Calculated properties

| formula | symmetry | system | theory | remark | activation energy for Ni-vacancy-mediated diffusion at equilibrium under Ni-rich conditions, referenced to the most stable site [eV] | Ni-rich equilibrium activation enthalpy of diffusion via V_Al, with its most stable site as the zero of energy [eV] | Al-rich equilibrium activation enthalpy of diffusion via V_Ni, with its most stable site as the zero of energy [eV] | activation energy for Al-vacancy-mediated diffusion at equilibrium under Al-rich conditions, referenced to the most stable site [eV] |
|---|---|---|---|---|---|---|---|---|
| NiAl | Pm-3m | dissolved Ge, rich limits set by the pure elements or spontaneous vacancies, ignoring other compounds | r2SCAN | this method missed its lab check; this route is in doubt | 6.34 | 2.82 | 3.17 | 3.88 |